Simulation summary

a-Al2O3 surface covered with fluorine at 7.2 atoms/nm², reaction RuCp2 → Ru(C5H5)* + C5H5* (RuCp2 = bis(cyclopentadienyl)ruthenium), 1.11 nm² surface unit cell by r2SCAN+rVV10 (remark: a structure isn't fully relaxed; one patch of a glass that a learned potential made; the slab has a lower form) → Ru-F distance in the product between the atoms that were meant to bond 2.44 Å, d(C–Al) of the new bond in the product 2.07 Å